Computed values

r²SCAN+U predicts that Cu2Fe3P6TeO24 (space group P1, No. 1) has a Te 5s orbital occupancy per atom of 0.7, a centre of gravity of the occupied Te 5s states with respect to the top of the valence band of -13.61 eV, a Te 5p orbital occupancy per atom of 1.3, a centre of gravity of the occupied Te 5p states with respect to the top of the valence band of -9.80 eV, an O 2p orbital occupancy per atom of 5.0 and a centre of gravity of the occupied O 2p states with respect to the top of the valence band of -4.72 eV.
DFT (r2SCAN) predicts that Y5Pd2Sb (space group I4/mcm, No. 140) has a modulus of the antimony nuclear quadrupole coupling e²Qq/h of 32.4 MHz and a highest Sb NQR frequency of 9.71 MHz.
DFT (r2SCAN) gives SrRh (space group Cmcm, No. 63) a shortest Rh–Rh bond length of 2.40 Å and a Sr–Rh nearest-neighbor distance of 3.04 Å.
DFT (r2SCAN) gives Cu2MnIn (space group Fm-3m, No. 225) a Re εr at 633 nm wavelength of -7.8 and an Im(ε) at 633 nm of 6.7.
r²SCAN+SOC predicts that CsKHfSe3 (space group C2/c, No. 15) has a r2SCAN+SOC band gap of 2.12 eV.
DFT (r2SCAN) predicts that Rh2In2Sn (space group P4/mbm, No. 127) has a spectral extent of optical hyperbolicity of 0.00 eV and an average imaginary part of the interband relative permittivity (800–2500 nm) of 24.
DFT (r2SCAN) gives MnNiIrGa (space group I-4m2, No. 119) a logarithmic derivative of the magnetic moment with respect to volume of 0.61 and a bulk modulus B of 198 GPa.
DFT (r2SCAN) gives ThCu2 (space group P6/mmm) a density of electronic states at εF of 0.61 per eV per atom.
r²SCAN shifted to the HSE06 gap predicts that KLiMgO2 (space group C2/m) has a threshold energy for direct absorption of 1 per micrometer of 5.22 eV, a calculated E_onset − Eg of 0.09 eV, a threshold energy for direct absorption of 10 per micrometer of 5.89 eV, an α at 589 nm (direct transitions only) of 0.00 per μm and a theoretical maximum power conversion efficiency of a 0.5 μm thick solar cell from direct absorption of 0.0 %.
DFT (r2SCAN) predicts that Co2Rh2IrPt2 (space group C2/m) has a Co-projected spin moment magnitude from a calculation with spin-orbit coupling of 2.19 Bohr magnetons, a Rh-projected spin moment magnitude from a calculation with spin-orbit coupling of 0.56 Bohr magnetons, an Ir-projected spin moment magnitude from a calculation with spin-orbit coupling of 0.52 Bohr magnetons, a Pt-projected spin moment magnitude from a calculation with spin-orbit coupling of 0.20 Bohr magnetons and a net spin moment with SOC of 6.13 μB per formula unit.
r²SCAN+rVV10 predicts that CsBeP (space group P4/nmm, No. 129) has a density of electronic states at εF of 0.33 per eV per atom.
DFT (r2SCAN) gives K2Ni2ZrS4 (space group P-1, No. 2) a formation energy from the elements of -1.26 eV atom⁻¹.
hybrid DFT (HSE06) predicts that C17H18N2S2 (space group P-1, No. 2) has a calculated E_gap of 4.17 eV.
r²SCAN shifted to the HSE06 gap predicts that CaAc2H8 (space group Immm, No. 71) has a refractive index at 589 nm for light polarized along a of 2.39, a nb(589 nm) of 2.31 and an index of refraction along c at a wavelength of 589 nm of 2.34.
DFT (r2SCAN) gives Ni4Pd5 (space group I4/mmm) a small-sphere absorption in water over the 400–700 nm range of 16 μm²/μm³ and a small-sphere absorption in water over the 700–1350 nm range of 3.1 μm²/μm³.
DFT (r2SCAN) gives Sc3O2F5 (space group Pnma, No. 62) a Sc 3d orbital occupancy per atom of 1.1, a centre of gravity of the occupied Sc 3d states with respect to the top of the valence band of -2.90 eV, an O 2p orbital occupancy per atom of 4.9, a centre of gravity of the occupied O 2p states with respect to the top of the valence band of -1.29 eV, a F 2p orbital occupancy per atom of 5.6 and a centre of gravity of the occupied F 2p states with respect to the top of the valence band of -3.39 eV.
DFT (r2SCAN) predicts that MgV2Se4 (space group C2/m, No. 12) has a V–Se nearest-neighbor distance of 2.47 Å and a Mg–Se nearest-neighbor distance of 2.70 Å.
r²SCAN+rVV10 gives C16H14ClNO3S (space group P1, No. 1) a shear modulus μ of 4.6 GPa, a Young's modulus of 12.3 GPa, a Poisson's ratio ν of 0.34, a mass density of 1.57 g/cc, a bulk modulus B of 11.9 GPa and a universal anisotropy index A^U of 3.5.
r²SCAN+U predicts that Sr2NiIrO6 (space group Fm-3m, No. 225) has an E_above_hull of 8 meV/atom, a mass density of 7.11 g/cc and a formation energy with SOC of -2.011 eV atom⁻¹.
DFT (r2SCAN) predicts that NbW (space group Fd-3m, No. 227) has a shear modulus μ of 76.1 GPa, a Young's modulus of 207 GPa, a Poisson's ratio ν of 0.36, a mass density of 13.7 g/cc, a bulk modulus B of 245 GPa and a universal anisotropy index A^U of 0.55.
DFT (r2SCAN) predicts that the Mössbauer signal from 119Sn nuclei in TiNi12Sn3 (space group P4/mmm, No. 123) has an average isomer shift relative to CaSnO3 or SnO2 of 1.40 mm/s.
DFT (r2SCAN) predicts that Mo2Ir3B5 (space group Imm2, No. 44) has a plasma frequency of 4.00 eV, a vF,rms of 4.51 ×10⁵ m/s, a ρλ of 15.2 ×10⁻¹⁶ Ω m², a minimum plasma frequency of 3.42 eV, a highest plasma frequency ωp in any direction of 4.41 eV and a ρλ product along the best axis of 13.9 ×10⁻¹⁶ Ω m².
DFT (r2SCAN) gives CuMnSnS4 (space group Imma, No. 74) a Sn 5p orbital occupancy per atom of 2.0, a S 3p orbital occupancy per atom of 4.8 and a S 3p-band center vs. EF (occupied states) of -3.66 eV.
r²SCAN shifted to the HSE06 gap gives NaCuScCl6 (space group C2, No. 5) a n∞ of 1.77, an electronic part of the relative permittivity (εel) of 3.15, a RI at 589 nm of 1.82, a long-wavelength refractive-index anisotropy of 0.131, a birefringence at 589 nm of 0.160 and a reciprocal dispersive power of 22.
DFT (r2SCAN) predicts that YIr4Ge6 (space group I-42m, No. 121) has a Re εr at 633 nm wavelength of 17 and an Im(ε) at 633 nm of 11.
DFT (r2SCAN) predicts that ScMn5Ga7 (space group Imm2, No. 44) has a C44 of 39.3 GPa, a C55 of 47.1 GPa and a C66 of 44.9 GPa.
DFT (r2SCAN) gives NbNi6Zn (space group P4/mmm) a small-sphere absorption in water over the 400–700 nm range of 11 μm²/μm³ and a small-sphere absorption in water over the 700–1350 nm range of 2.3 μm²/μm³.
r²SCAN+U predicts that Pb8MnFe2F24 (space group P21/c) has a formation energy from the elements of -2.65 eV atom⁻¹.
DFT (r2SCAN) gives Fe4Zn (space group Fmmm) a ρλ product along the least favorable axis of 17.4 ×10⁻¹⁶ Ω m² and a spin polarization of the current of 58 %.
r²SCAN+rVV10 gives C4H7CdIN2OS2 (space group P21/c, No. 14) a C44 of 7.6 GPa, a C55 of 5.7 GPa, a C66 of 7.2 GPa, a C15 of 0.3 GPa, a C25 of -1.7 GPa and a C35 of -1.4 GPa.
r²SCAN+rVV10 gives Cs3La2US6 (space group C2/m, No. 12) a DOS effective mass md* of the conduction band of 1.2 m_0, an effective density of states for electrons at T = 300 K of 3.1e+19 cm⁻³, a spacing of the two lowest conduction bands in the spin channel of the CBM of 0.00 eV, a valence-band hole effective mass of 34 m_0, a mdh* of 14 m_0 and a valence-band effective DOS at 300 K of 1.4e+21 cm⁻³.
DFT (r2SCAN) predicts that Sc6SnAs2Se3 (space group C2/m, No. 12) has a perceptual lightness L* of 66, a redness (a*) of 1, a CIE b* of 2 and a CIELAB chroma C* of 2.